{"compound": "anatase TiO₂:Si (1 Si_Ti per 8 f.u.)", "system": "epitaxial (001) film at +2% misfit strain, P4̄2m symmetry, axes referred to the undistorted anatase cell, a ≤ b", "method": "PBEsol on r²SCAN+rVV10 geometries", "remark": "not checked against measurements", "mean Z*aa(O) [e]": -3.03, "bb component of the Born effective charge tensor averaged over O sites [e]": -3.03, "average Born effective charge of O along the c axis [e]": -2.77}
{"compound": "amorphous InGaZnO₄ (quenching rate = 270 K/ps) with one O atom replaced by N", "system": "former O site (originally 2 × Zn at 2.00/2.00 Å, 1 × In at 2.09 Å, 1 × Ga at 2.26 Å)", "method": "HISS", "remark": "a learned potential made the glass; not checked against measurements, and a related check on crystals missed; one site in one model; includes a lasting rearrangement of the glass", "(1+/1-) defect level below the bottom of the conduction band [eV]": 0.80, "(1+/1-) defect level above the top of the valence band [eV]": 2.36}
{"compound": "amorphous SiO₂ surface with OH at an areal density of 4.1 nm⁻²", "system": "Cl atom (bonded to Al; accepting an H bond from O) of intact adsorbed AlMe2Cl, adsorbed at a surface density of 0.69 × 10¹⁴ per cm²", "method": "PBEsol ΔSCF on r²SCAN+rVV10 geometries", "remark": "its lab check passed, but had no case like this; one small patch, and a learned potential made the glass; the surface is metastable, as it has a lower form", "Cl 2p3/2 core-level binding energy (CLBE, from the surface's pre-adsorption vacuum level, aligned to one measured peak) [eV]": 204.29}
{"compound": "aqueous-phase ligand exchange equilibrium [Fe(H₂O)₆]³⁺ + C₂H₈N₂ ⇄ [Fe(C₂H₉N₂)(OH)(H₂O)₄]³⁺ + H₂O", "system": "ligand, in any protonation state: ethylenediamine", "method": "r²SCAN-D4/SMD//B3LYP-D4 with 12 explicit outer waters", "remark": "the same calculation in ωB97M-V/SMD missed its lab check; the method's mean absolute error on like measurements is 1.9 log units; a structure keeps a stray imaginary mode", "log K for binding at 25 °C": 10.0}